DFT results

According to r2SCAN, Ca2Pd3Sb [R-3m] has a density of states at the Fermi energy of 0.41 per eV per atom.